Sb2Se3 [C2/m] by r²SCAN+rVV10 → relative change in cell parameter a (%) for a relative volume change of 1% 0.48, relative change in lattice constant b (%) for a volume expansion of 1% 0.12, percent change in lattice parameter c per 1% change in volume 0.37
BaAgBi [P63/mmc] by r²SCAN+rVV10 → relative change in cell parameter a (%) for a relative volume change of 1% 0.20, percent change in lattice parameter c per 1% change in volume 0.60
lautite (CuAsS) by DFT-r2SCAN → relative change in cell parameter a (%) for a relative volume change of 1% 0.28, relative change in lattice constant b (%) for a volume expansion of 1% 0.39, percent change in lattice parameter c per 1% change in volume 0.33
Sb₂Te₃ [C2/m] by r²SCAN+rVV10 → relative change in cell parameter a (%) for a relative volume change of 1% 0.20, relative change in lattice constant b (%) for a volume expansion of 1% 0.08, percent change in lattice parameter c per 1% change in volume 0.75
CaGa₂As₂ [R3̄m] by DFT-r2SCAN → relative change in cell parameter a (%) for a relative volume change of 1% 0.31, percent change in lattice parameter c per 1% change in volume 0.37
RbRuF₆ [R3̄m] by DFT-r2SCAN → relative change in cell parameter a (%) for a relative volume change of 1% 0.30, percent change in lattice parameter c per 1% change in volume 0.40
Ti₇Sn₃O₂₀ [Cmmm] by DFT-r2SCAN → relative change in cell parameter a (%) for a relative volume change of 1% 0.41, relative change in lattice constant b (%) for a volume expansion of 1% 0.40, percent change in lattice parameter c per 1% change in volume 0.20
Sc₃AlN₂ [P6₃/mmc] by DFT-r2SCAN → relative change in cell parameter a (%) for a relative volume change of 1% 0.33, percent change in lattice parameter c per 1% change in volume 0.34
SrMoSiO₅ [C2/c] by r²SCAN+U → relative change in cell parameter a (%) for a relative volume change of 1% 0.46, relative change in lattice constant b (%) for a volume expansion of 1% 0.21, percent change in lattice parameter c per 1% change in volume 0.40
BaAg₂GeSe₄ [I222] by r²SCAN+rVV10 → relative change in cell parameter a (%) for a relative volume change of 1% -0.01, relative change in lattice constant b (%) for a volume expansion of 1% 0.49, percent change in lattice parameter c per 1% change in volume 0.52
MnP-type MoAs [Pnma] by DFT-r2SCAN → relative change in cell parameter a (%) for a relative volume change of 1% 0.38, relative change in lattice constant b (%) for a volume expansion of 1% 0.44, percent change in lattice parameter c per 1% change in volume 0.18
Ba3IrO7 [P4/mbm] by DFT-r2SCAN → relative change in cell parameter a (%) for a relative volume change of 1% 0.42, percent change in lattice parameter c per 1% change in volume 0.16